First-principles data

Within DFT-LDA, Co substituting for Al at the Σ3 (111)[1-10] symmetric tilt grain boundary in CsCl-type NiAl (7.04 solute atoms per nm²) is found to have a magnetic moment of the Co solute of 1.26 μB.
Co at the Σ11 (113) symmetric tilt boundary about [1-10] in fcc Cu (substituting for Cu, 4.72 solute atoms per nm²) was studied in DFT (PBEsol) (remark: the solute's site lies off the boundary plane), where its magnetic moment of the Co solute equals 1.28 μB.